Computed values

the reaction CoCl2* → CoCl* + Cl* on Al/Co-terminated CoAl(110) by harmonic transition-state theory on optB88-vdW//rev-vdW-DF2 (remark: the same calculation in rev-vdW-DF2 missed its lab check on barriers; it probably has a faster way to split; no saddle was found on the path) => log10 of the forward rate constant in s⁻¹ (200 °C) 13.0, log10 of the forward rate constant in s⁻¹ (300 °C) 13.1, log10 of the forward rate constant in s⁻¹ (400 °C) 13.1, log10 of the reaction probability per collision from the gas (300 °C) 0.0
CCHCH2CH(O)CHC* + O* → CCHCH(O)CH2CC* + OH* on W(110) by harmonic transition-state theory on optB88-vdW//rev-vdW-DF2 (remark: the same calculation in rev-vdW-DF2 missed its lab check on barriers) => log10 of the forward rate constant in s⁻¹ (200 °C, per site at unit coverages) -3.8, log10 of the forward rate constant in s⁻¹ (300 °C, per site at unit coverages) -0.9, log10 of the forward rate constant in s⁻¹ (400 °C, per site at unit coverages) 1.1, log10 of the backward rate constant in s⁻¹ (300 °C, per site at unit coverages) 2.8
reaction Ti(CH3)(Cp)* → Ti(CH3)* + (Cp)* on Si-terminated C49-TiSi2(021) (axes a < c < b) by harmonic transition-state theory on r2SCAN+rVV10//rev-vdW-DF2 (remark: the same calculation in rev-vdW-DF2 missed its lab check on barriers; a much lower path may exist; DFT didn't follow the whole path) => log10 of the forward rate constant in s⁻¹ (200 °C) -4.5, log10 of the forward rate constant in s⁻¹ (300 °C) -1.3, log10 of the forward rate constant in s⁻¹ (400 °C) 1.0, log10 of the backward rate constant in s⁻¹ (300 °C, per site at unit coverages) 7.8
HCO* → CH* + O* on Ni/Si-terminated NiSi(111) by harmonic transition-state theory on r2SCAN+rVV10//rev-vdW-DF2 (remark: the same calculation in rev-vdW-DF2 missed its lab check on barriers) => log10 of the forward rate constant in s⁻¹ (200 °C) 7.3, log10 of the forward rate constant in s⁻¹ (300 °C) 8.4, log10 of the forward rate constant in s⁻¹ (400 °C) 9.1, log10 of the backward rate constant in s⁻¹ (300 °C, per site at unit coverages) -1.7
the reaction MoO2Br2* + Al* → MoO2Br* + AlBr* on Mo(110) by harmonic transition-state theory on r2SCAN+rVV10//rev-vdW-DF2 (remark: the same calculation in rev-vdW-DF2 missed its lab check on barriers; close to its periodic image, so may depend on the cell's size) => log10 of the forward rate constant in s⁻¹ (200 °C, per site at unit coverages) 1.7, log10 of the forward rate constant in s⁻¹ (300 °C, per site at unit coverages) 3.6, log10 of the forward rate constant in s⁻¹ (400 °C, per site at unit coverages) 5.0, log10 of the backward rate constant in s⁻¹ (300 °C, per site at unit coverages) 5.8
CH3CH2CH3* → CH3CH2CH2* + H* on Al/Sc-terminated Al3Sc(111) by harmonic transition-state theory on rev-vdW-DF2 (remark: this method missed its lab check on barriers) => log10 of the forward rate constant in s⁻¹ (200 °C) -0.2, log10 of the forward rate constant in s⁻¹ (300 °C) 1.9, log10 of the forward rate constant in s⁻¹ (400 °C) 3.4, log10 of the backward rate constant in s⁻¹ (300 °C, per site at unit coverages) 3.1, log10 of the reaction probability per collision from the gas (300 °C) -10.1
H atom transfer from adsorbed CH3CH to the Al-terminated RuAl(100) surface, leaving CH3C* by harmonic transition-state theory on r2SCAN+rVV10//rev-vdW-DF2 (remark: the same calculation in rev-vdW-DF2 missed its lab check on barriers) => log10 of the forward rate constant in s⁻¹ (200 °C) -0.7, log10 of the forward rate constant in s⁻¹ (300 °C) 1.7, log10 of the forward rate constant in s⁻¹ (400 °C) 3.3, log10 of the backward rate constant in s⁻¹ (300 °C, per site at unit coverages) 7.9
the reaction CH2C* + O* → CHC* + OH* on Ru(10-11) by harmonic transition-state theory on r2SCAN+rVV10//rev-vdW-DF2 (remark: the same calculation in rev-vdW-DF2 missed its lab check on barriers) => log10 of the forward rate constant in s⁻¹ (200 °C, per site at unit coverages) 0.0, log10 of the forward rate constant in s⁻¹ (300 °C, per site at unit coverages) 2.2, log10 of the forward rate constant in s⁻¹ (400 °C, per site at unit coverages) 3.8, log10 of the backward rate constant in s⁻¹ (300 °C, per site at unit coverages) 3.4